## SrPtSb (P6̄m2), neutral interstitial H atom (Hᵢ), cell size N_atoms = 24
LAK results
density of states within about 0.4 eV of the Fermi level: 0.451 states/eV per atom